Formula & Space group & Case & Method & Remark & Result \\
\hline
Au3CuSn4 & C2/m & - & MACE-MPA-0 (machine-learned potential) & - & atomic volume 22.8 Å^3/atom \\
Ru-Pt compound Ru5Pt3 & Pmm2 & point defect Au_Pt (site 3 of 3), dopant: Au, 16.7% & r2SCAN meta-GGA & - & density of electronic states g(E) within roughly 0.4 eV on either side of the Fermi level 1.075 states/eV per atom \\
AlBN2 (11-20) & R3m & t_film = 5.7 Å & r2SCAN meta-GGA & - & mean nearest-neighbour (NN) spacing 1.547 Å; slab thickness between the outermost nuclei 4.688 Å; smallest interatomic separation 1.447 Å \\
SnO (tin oxide) & Pmn21 & two-dimensional crystal, 2-layer slab & PBE+D3(BJ) & - & cleavage energy Ecl 0.41 J m-2 \\
ordered Hf0.8Zr0.2S2 & C2/m & two-dimensional crystal, layer count 1 & PBE+D3(BJ) & - & cleavage energy Ecl 0.40 J m-2 \\
Na-Cd-Sn compound Na2CdSn & P63/mmc & neutral point defect Cd_Na, 32-atom simulation cell & GGA-PBE & - & theoretical E_LUMO − E_HOMO 0.000 eV \\
ordered Ga0.5Al0.5P (11-20) & P3m1 & t_film = 7.6 Å & PET-OMat-S (machine-learned potential) & - & E_surf 0.73 J m-2 \\
ScGe2SbS5 & P3m1 & sheet, 1 layer & r2SCAN meta-GGA & doubtful & E_vac − E_VBM 6.55 eV \\
HfZr3O8 & I-42m & neutral O interstitial, 24-atom cell, from the pure elements & GGA-PBE & doubtful: it includes the strain energy of another functional's geometry & energy of formation 2.42 eV \\
ordered Ge0.5Si2.5N4 & Pm & neutral point defect V_N (site 8 of 8), 28-atom simulation cell & HSE06 hybrid DFT & doubtful: the run may have ended in a false, metastable or unconverged electronic or spin state & theoretical largest Eg near the Fermi energy 2.804 eV; theoretical E_LUMO − E_HOMO 0.000 eV; cell spin magnetic moment 0.019 μB; maximum local spin moment 0.002 μB \\
Mg2VBr6 (magnesium vanadium bromide) & P-31m & point defect Mn_Mg, site fraction 1/6 & vdW-DF-C09 & - & cell spin magnetic moment 14 μB; maximum local spin moment 4.535 μB \\
ordered CdSe0.8Te0.2 (100) & I-4m2 & t_film = 6.7 Å & GGA-PBE & - & mean nearest-neighbour (NN) spacing 2.660 Å; slab thickness between the outermost nuclei 5.067 Å; smallest interatomic separation 2.626 Å \\